Simulation summary

Crystal & Space group & Theory & Elastic shear modulus [GPa] & Young's modulus [GPa] & Poisson ratio & Volumetric mass density [g/cc] & Bulk modulus of elasticity [GPa] & Universal elastic anisotropy (A$_{U}$) \\
\hline
La$_{4}$PdAg & P4/mcc & DFT-r2SCAN & 11.0 & 30.5 & 0.38 & 6.97 & 42.1 & 0.35 \\
MoPt$_{4}$ & I4/m & DFT-r2SCAN & 116 & 307 & 0.32 & 19.2 & 286 & 0.45 \\
K$_{3}$DyAs$_{2}$S$_{8}$ & C2/c & r2SCAN+rVV10 & 10.9 & 27.5 & 0.27 & 3.06 & 18.4 & 0.72 \\
Heusler Ru2TiGa & Fm-3m & DFT-r2SCAN & 98.6 & 259 & 0.31 & 9.54 & 232 & 0.11 \\
C$_{19}$H$_{12}$CoN$_{4}$O$_{4}$ & Cc & r2SCAN+rVV10 & 8.2 & 21.6 & 0.32 & 1.75 & 15.2 & 13 \\
Na$_{5}$PuO$_{6}$ & C2/m & DFT-r2SCAN & 39.7 & 97.7 & 0.23 & 4.95 & 59.9 & 0.21 \\
Mn$_{3}$Co$_{8}$Si$_{5}$ & Pm-3m & DFT-r2SCAN & 128 & 325 & 0.27 & 7.46 & 238 & 0.46 \\
WRh$_{2}$Ir & Ama2 & DFT-r2SCAN & 168 & 432 & 0.29 & 17 & 336 & 0.07 \\